{"compound": "α-cristobalite SiO2(101) with 4.9 single silanols per nm²", "system": "band of the torsion of OH bonded to Si (one mode per cell) at the reacting site before the step O-HfCl3* + iPrOH → O-HfCl2(OiPr)* + HCl (earlier: HfCl4 binds at O-H and loses Cl as HCl), 1.6 nm² cell", "method": "PBEsol", "remark": "not checked against measurements; rough, from few k-points", "absolute IR intensity A per cell (E ∥ surface, both directions summed) [km/mol]": 110}
{"compound": "rearranged form of amorphous HfO2 with F, then modified (O replaced by 2 F: 5.0 per nm²)", "system": "recoil ejection of HfF5 from the surface, HfF5 kicked as a unit along the outward surface normal, shared ligands included, bound by 2 Hf-F and 4 F-Hf bonds, Hf 1.82 Å below the topmost atom, 1.19 nm² supercell, T = 0 K", "method": "r²SCAN", "remark": "a learned potential made the glass", "mean Hf–F anchoring bond length, pre-kick [angstrom]": 2.17, "mean F–Hf anchoring bond length, pre-kick [angstrom]": 2.08, "mean r(Hf-F) in the group before the kick [angstrom]": 2.04, "sum of Bader charges over the group's atoms prior to recoil [e]": -0.69, "initial Bader charge of the Hf recoil atom [e]": 2.81, "mean partial charge from Bader analysis on the fluorine attached to it before momentum transfer [e]": -0.77}